Calculated properties

With r²SCAN+SOC, we obtain for the (010) surface of BaCaZn (C2/m) (4.4 Å film) (remark: doubtful: it includes the strain energy of another functional's geometry) a surface energy of 0.47 J m⁻². With DFT-HSE06, we obtain for La2Y2Sb3Bi (I4/mmm) (remark: doubtful: it includes the strain energy of another functional's geometry) a ΔHf of -1.37 eV/atom. Calculations on the (001) facet of Nb2W (I4/mmm) (4.9 Å thick film) with DFT-PBEsol yield a surface energy of 2.70 J m⁻². With DFT-HSE06, we obtain for the (10-11) surface of La6Al7 (R-3m) (14.9 Å film) a calculated band gap of 0.00 eV.